Task: estimate the r2SCAN meta-GGA result for the tetragonal Zr3Te(121) surface (space group I-4, tetragonal).
Answer: E_surf 1.36 J/m^2

Task: estimate the HSE06 hybrid DFT result for NpO3F (space group Cm).
Answer: calculated Eg^dir 2.69 eV

Q: What does r2SCAN meta-GGA give for cubic Rh2CuGe (space group Fm-3m, cubic)?
A: The mass density is 10.88 g/cm^3, the formation energy with respect to competing phases is -41 meV/atom, the cohesive energy is 5.06 eV per atom and the density of states at the Fermi level is 0.36 per eV per atom.

Task: estimate the VASP (PBEsol) result for a solid solution of 47 mol% InP in AlP, Be-doped at a level of 10^16.9 cm⁻³, grown under hydrogen (10^−1 bar, 720 °C, anion share 0.9) and thermally annealed at 550 °C.
Answer: base-10 logarithm of the hole concentration per cm³ 16.87, thermal ionisation energy of the acceptor 0.0587 eV and μ − μ_sat -0.185 eV

Task: estimate the r2SCAN+rVV10 result for the monoclinic aluminum antimonate(010) surface (space group P2/c, monoclinic).
Answer: E_surf 1.83 J/m^2

Task: estimate the r2SCAN+rVV10 result for CdI2-type tin diselenide.
Answer: net magnetization 0.00 μ_B/atom

Q: What does G₀W₀@HSE06 give for rhombohedral ReSbO6 (space group R-3, rhombohedral) (start: HSE06)?
A: The minimum direct energy gap Eg from HSE06-based G₀W₀ is 3.76 eV and the Eg^dir − Eg (HSE06+G0W0) is 0.39 eV.

Q: What does GGA-PBE give for PdCu5 (space group F-43m)?
A: The net magnetization is 0.00 μ_B/atom.

Q: What does r2SCAN meta-GGA give for trigonal RbAlP2O6F2 (space group P-3m1, trigonal)?
A: The E_form is -2.82 eV per atom.

Q: What does r2SCAN meta-GGA give for the H(i) defect in trigonal MoAlSi (space group P3_212, trigonal)?
A: The single-atom hydrogen binding energy in the host is -0.27 eV, the relaxation volume Ω_rel of an interstitial hydrogen atom is 2.7 Å^3 and the change in total cell magnetisation on addition of one hydrogen atom is 0.00 Bohr magnetons.

Q: What does r2SCAN+rVV10 give for La3Ni4Si4 (space group I4/mmm)?
A: The E_form is -0.74 eV per atom.

Q: What does r2SCAN meta-GGA give for the orthorhombic CaPdAs(101) surface (space group Pnma, orthorhombic)?
A: The work function Φ is 2.85 eV.

Task: estimate the HSE06 hybrid DFT result for monoclinic AgAl5S8 (space group C2, monoclinic).
Answer: calculated Eg^dir 2.94 eV

Task: estimate the DFT code (PBE, 216 sites) result for 3C-SiC:VV⁰ [side: Ge, back: Ge, strain (%): (+2, +2, −2)].
Answer: ZFS parameter D 789.0 MHz, isotropic ¹³C HFCC at C1 71.3 MHz and dipolar coupling constant b for ¹³C on site C1 21.7 MHz

Q: What does r2SCAN meta-GGA give for monoclinic Rb3IrF6 (space group P2_1/c, monoclinic)?
A: The mass density is 4.92 g/cm^3, the formation energy with respect to competing phases is 9 meV/atom and the cohesive energy is 3.96 eV per atom.

Q: What does embedded-cluster CASCI(3,5) on r2SCAN orbitals give for Cr3+-activated Rb2NaGaF6?
A: The ²E energy is 1.969 eV, the Stokes shift (4T2) is 0.345 eV and the emission energy is 1.377 eV.

Q: What does r2SCAN meta-GGA give for the tetragonal LaNi2Ge2(103) surface (space group I4/mmm, tetragonal) (NM calculation)?
A: The work function Φ is 3.81 eV.

Task: estimate the rev-vdW-DF2 result for the tetragonal yttrium oxybromide(001) surface (space group P4/nmm, tetragonal).
Answer: ionization energy 7.33 eV

Task: estimate the DD-r2SCANH with spin-orbit coupling result for trigonal cesium aluminum tungstate (space group P-3m1, trigonal).
Answer: DD-r²SCANH direct–fundamental gap difference Eg,dir − Eg 0.00 eV

Q: What does r2SCAN meta-GGA give for Th3As4 (space group I-43d)?
A: The volume per atom is 25.2 Å³/atom.

Q: What does r2SCAN meta-GGA give for Al2O3: α-Al2O3 with 1 C and 1 H added, and 1 Al and 2 O removed, in charge state +2, structure 59e8b5?
A: The net change in energy since the start is -0.54 eV.

Q: What does r2SCAN+rVV10 give for the cubic TiPdPb(331) surface (space group F-43m, cubic) (remark: may be polar)?
A: The E_surf is 1.59 J/m^2.

Task: estimate the r2SCAN meta-GGA result for Ag3RhCl6 (space group P21/c).
Answer: E_form -0.72 eV per atom

Q: What does GGA-PBE give for the cubic CeTh3(100) surface (space group Pm-3m, cubic)?
A: The E_surf is 1.14 J/m^2.